DFT results

According to r2SCAN meta-GGA, near-interface O vacancy in Al2O3/GaN(0001) (interface 1 between GaN (Ga face, (0001)) and amorphous Al2O3, 4.8 Å into the Al2O3, 3 Al nearest neighbours) (remark: one site in one model; a lower structure may be missing; the same calculation in HSE06 missed its lab check) has a trap energy E_T − E_V for the +2/0 transition, with respect to the GaN valence band of 1.48 eV.